At the r2SCAN+rVV10 level, the (010) surface of TeSO5 [P-1] (ending in half a plane of O over half a plane of O, half a plane of O and O) shows a surface energy per unit area of 0.49 J m-2. According to r2SCAN, the (101) surface of Y5S7 [C2/m] (ending in S over S, S and Y) has a surface energy per unit area of 0.71 J m-2. According to r2SCAN, the (110) face of orthorhombic Sr2Ta2O7 [Cmcm, orthorhombic] (SrO termination above O) has a surface energy per unit area of 1.26 J m-2. According to r2SCAN, the (010) face of orthorhombic CaPtGe2 [Cmcm, orthorhombic] (CaGe2 termination above 2 Pt) has a surface energy per unit area of 0.90 J m-2. According to r2SCAN+rVV10, the (10-14) face of rhombohedral TlDyTe2 [R-3m, rhombohedral] (Te termination above TlDy) has a surface energy per unit area of 0.43 J m-2. According to r2SCAN, the (101) face of tetragonal Pd2Be [I4/mmm, tetragonal] (Pd termination above Be) has a surface energy per unit area of 1.93 J m-2. According to r2SCAN+rVV10, the (100) surface of Sn3WO6 [C2/c] (ending in 0.5 Sn (out of Sn2O) over half a plane of O, half a plane of O, O, Sn1.5O (out of Sn2O) and SnW) has a surface energy per unit area of 0.45 J m-2. According to r2SCAN, the (111) face of CsCl-type AuZn (half a plane of Zn termination above Au) has a surface energy per unit area of 1.00 J m-2. According to r2SCAN, the (110) surface of TiPd2 [I4/mmm] (ending in TiPd2 over TiPd2) has a surface energy per unit area of 1.64 J m-2. At the r2SCAN level, the (111) surface of A15 Mo3Sn [Pm-3n] (ending in half a plane of Sn over 3 Mo) shows a surface energy per unit area of 2.60 J m-2. At the r2SCAN level, the (011) surface of Sc5SbS4 [Immm] (ending in half a plane of Sc over S, Sc, S and Sc) shows a surface energy per unit area of 0.66 J m-2. At the r2SCAN level, the (101) surface of MnPd5S [P4/mmm] (ending in half a plane of Pd over Pd and Pd) shows a surface energy per unit area of 1.39 J m-2. According to r2SCAN, the (110) face of tetragonal YHfAu4 [P4/mmm, tetragonal] (YHfAu4 termination above YHfAu4) has a surface energy per unit area of 1.12 J m-2. At the r2SCAN level, the (100) face of tetragonal Ba5Si3 [P4/ncc, tetragonal] (Ba termination above Ba and Si) shows a surface energy per unit area of 0.58 J m-2. At the r2SCAN level, the (001) face of orthorhombic La5CuTi2O7S5 [Pnma, orthorhombic] (S termination above half a plane of La, LaS and O) shows a surface energy per unit area of 0.69 J m-2. According to r2SCAN, the (111) surface of antiperovskite Mn3AgN [Pm-3m] (ending in half a plane of N over Mn3Ag) has a surface energy per unit area of 1.78 J m-2.